{"formula": "K2NaTlO3", "sg": "P21/c", "case": "(100) surface, ending in K over Na", "xc": "DFT-r2SCAN", "calculated energy gap at the surface [eV]": 1.72}
{"formula": "Hg1 Nd2 O4(001) slab", "sg": "C2/m, no. 12", "case": "outermost layer O, subsurface Hg", "xc": "DFT-r2SCAN", "remark": "4f levels left out", "calculated energy gap at the surface [eV]": 2.62}
{"formula": "CaV3O8", "sg": "C2/m", "case": "(001) surface, ending in half a plane of Ca over O", "xc": "r2SCAN+U", "calculated energy gap at the surface [eV]": 0.95}
{"formula": "La5Si3N9", "sg": "Cmce", "case": "(001) surface, ending in half a plane of La2N4 over Si", "xc": "DFT-r2SCAN", "calculated energy gap at the surface [eV]": 2.29}
{"formula": "CsBi2Br7", "sg": "P-1", "case": "(001) surface, ending in Br over Br and Bi", "xc": "r2SCAN+rVV10", "calculated energy gap at the surface [eV]": 3.08}
{"formula": "Y(NO3)3", "sg": "P21/c", "case": "(100) surface, ending in O over O and N", "xc": "r2SCAN+rVV10", "calculated energy gap at the surface [eV]": 3.91}
{"formula": "WO3", "sg": "P-421m", "case": "(100) surface, ending in half a plane of O over half a plane of O and W", "xc": "DFT-r2SCAN", "calculated energy gap at the surface [eV]": 1.52}
{"formula": "Ba2 Mg1 O7 Si2(110) slab", "sg": "C2/c, no. 15", "case": "outermost layer O, subsurface O and Si", "xc": "DFT-r2SCAN", "calculated energy gap at the surface [eV]": 4.40}
{"formula": "Ba1 N8 O1 Si6(110) slab", "sg": "Imm2, no. 44", "case": "outermost layer half a layer of Ba, subsurface N", "xc": "DFT-r2SCAN", "calculated energy gap at the surface [eV]": 3.32}
{"formula": "As1 Sb3 Te6(10-2) slab", "sg": "P21/m, no. 11", "case": "outermost layer Te, subsurface Te and Te", "xc": "r2SCAN+rVV10", "calculated energy gap at the surface [eV]": 0.17}
{"formula": "Ba1 Ca2 Te3(10-12) slab", "sg": "P-3m1, no. 164", "case": "outermost layer Te, subsurface BaCa2Te", "xc": "r2SCAN+rVV10", "calculated energy gap at the surface [eV]": 1.73}
{"formula": "Rb2Ni(H2P2O7)2·2H2O(100) slab", "sg": "P-1, no. 2", "case": "outermost layer O, subsurface H", "xc": "r2SCAN+U", "calculated energy gap at the surface [eV]": 4.91}